Within rev-vdW-DF2, ScGe2SbTe5 in P3m1 (+1% [11-20] uniaxial strain) (remark: doubtful: the k-points may have missed a band edge, or a crossing of bands) is found to have an electron band mass of 0.61 m₀. Within MACE-MPA-0 (machine-learned potential), HfTi5N6 in C2/m (-1.6% [100] uniaxial strain) is found to have a volume of 9.9 Å3/atom. Within EAM (force field), NiCu4 in C2/m (-3% biaxial strain in the (001) plane) is found to have an E(ε) − E(0) of 14.76 meV per atom and a mean in-plane normal stress in the tension-positive convention of -7.129 GPa. zincblende Si0.5Sn0.5 (+2% [111] uniaxial strain) was studied in GFN1-xTB (tight binding), where its E(ε) − E(0) equals 2.666 meV per atom and its axial stress under uniaxial loading (tensile positive) equals 1.617 GPa. Within PBEsol+D3, a 2D sheet of PbHgSe2 (remark: doubtful) is found to have an electron affinity (EA) of 5.08 eV. Within SevenNet-l3i5 (machine-learned potential), NbCo2Al in P4/mmm is found to have a volume of 13.0 Å3/atom. Within MS2, a sheet of InGaS2 (+3% uniaxial strain in its plane, at right angles to a shortest lattice vector, other dimensions held) (remark: doubtful) is found to have an electron affinity (EA) of 4.24 eV. A 2D sheet of SnSe was studied in PBE, where its electron affinity (EA) equals 3.40 eV. A sheet of Ti2N2FBr (+1.5% biaxial strain in its plane) was studied in PBEsol, where its average nearest-neighbor distance ⟨dNN⟩ equals 2.104 Å, its thickness between the outermost atoms equals 4.816 Å, its shortest N–X distance (X in the first shell) equals 1.985 Å and its distance from nitrogen to the furthest atom in its first coordination sphere equals 2.021 Å. rutile NiF2 in P42/mnm (+1.6% biaxial strain in the (001) plane) was studied in PBE+U, where its calculated Eg equals 5.19 eV. Experiment gives unstrained NiF2 (P42/mnm) a band gap of 9.0 eV. W3NbSi8 in C2/m was studied in PET-OMat-S (machine-learned potential) (remark: without LO-TO splitting), where its highest-frequency Γ mode without LO–TO splitting equals 416 cm-1. Within PBEsol, cubic KMnF3 (biaxial ε∥ = +1%, (001) plane) is found to have a maximum atom-resolved spin moment of 4.372 μ_B, an E(ε) − E(0) of 0.860 meV per atom and a mean in-plane normal stress in the tension-positive convention of 1.295 GPa. As measured, unstrained KMnF3 (perovskite, Pm-3m) has an ordered moment of 5.1 μB (for Mn, neutron diffraction). PbCa3O4 in C2/m was studied in PBE, where its volume equals 15.2 Å3/atom. ordered Si0.5Ge0.25Sn0.25 in P-4m2 (-3% strain along [001], no Poisson relaxation) was studied in PBEsol (remark: without LO-TO splitting), where its highest-frequency Γ mode without LO–TO splitting equals 385 cm-1. VRuO4 in Cmmm was studied in r2SCAN, where its DOS near EF (about ±0.2 eV) equals 0.577 states/eV per atom. Within PBE, Al2O3 in R3m is found to have a cell parameter a of 3.035 Å, a cell length c of 17.50 Å, a ρ_calc of 3.639 g/cm^3, an average nearest-neighbor distance ⟨dNN⟩ of 1.883 Å, a shortest O–X distance (X in the first shell) of 1.752 Å and a distance from oxygen to the furthest atom in its first coordination sphere of 2.006 Å. Experiment gives Al2O3 (phase not stated) a density of 3.98 g/cm³.